Simulation summary

With RPBE on rescaled r2SCAN geometries, we obtain for Ar bound to the N vacancy in TiN (titanium nitride) in Fm-3m (Ar coordinated by 6 Ti and 12 N) (remark: not checked against measurements; the small cell strains the interstitial, raising its energy) a binding energy of interstitial Ar to the vacancy (positive if they attract, without zero-point energy) of 5.88 eV and a binding energy of interstitial Ar to the vacancy (positive if they attract, with zero-point energy from r2SCAN) of 5.88 eV.